DFT results

rev-vdW-DF2 predicts that cyclo[C(CH)CCCHCH]* isomerization to CHCCHCHCC* over Si-terminated IrSi(011) (indexed with b < a < c) (remark: the barrier may be too low, as DFT didn't follow the whole path) has a C–C separation in the transition state of the bond undergoing scission of 2.33 Å, a magnitude of the imaginary frequency at the transition state in the rigid-slab approximation of 295 cm^-1, a net atomic Bader charges summed over the adsorbate in the transition state of -1.40 e and a ΔZPE‡ (forward) of -0.10 eV.

rev-vdW-DF2 predicts that the reaction CCHC* → CHC* + C* on Rh(211) has a C–C separation in the transition state of the bond undergoing scission of 1.80 Å, a magnitude of the imaginary frequency at the transition state in the rigid-slab approximation of 344 cm^-1, a net atomic Bader charges summed over the adsorbate in the transition state of -0.82 e and a ΔZPE‡ (forward) of -0.07 eV.

rev-vdW-DF2 predicts that the dissociation step *C₂H₅ → *CH₃ + *CH₂ on the (111) facet of NiSi terminated by both Ni and Si has a C–C separation in the transition state of the bond undergoing scission of 2.14 Å, a magnitude of the imaginary frequency at the transition state in the rigid-slab approximation of 323 cm^-1, a net atomic Bader charges summed over the adsorbate in the transition state of -0.78 e and a ΔZPE‡ (forward) of -0.07 eV.

rev-vdW-DF2 gives the elementary step CCHCHCC* + * → CHCC* + CHC* on Mo(111) (remark: a much lower path may exist) a C–C separation in the transition state of the bond undergoing scission of 1.85 Å, a magnitude of the imaginary frequency at the transition state in the rigid-slab approximation of 271 cm^-1, a net atomic Bader charges summed over the adsorbate in the transition state of -2.93 e and a ΔZPE‡ (forward) of -0.14 eV.